Calculated properties

Formula  Space group  Theory  Result
Li3Si9B36C  R3m, rhombohedral  DFT-r2SCAN  wavelength of the dip in R(λ) 720 nm; dip reflectivity R_dip 13 %
AmTaF7  P21/m  DFT-r2SCAN  average electron effective mass 9.90 mₑ
HfNi4Zn8  I4/mmm  DFT-r2SCAN  optical absorption per unit volume of a small spherical particle in water between 400 and 700 nm 17 μm²/μm³; optical absorption per unit volume of a small spherical particle in water between 700 and 1350 nm 5.2 μm²/μm³
BiNiIn2S6  P2_1/m, monoclinic  r2SCAN+rVV10  pressure derivative of the band gap -19.8 meV/GPa; calculated bandgap volume deformation potential αV 0.75 eV; calculated logarithmic volume derivative of the minimum direct bandgap -0.43 eV; volume dependence of the magnetic moment, ∂ln m/∂ln V 0.73; bulk modulus of elasticity 37.8 GPa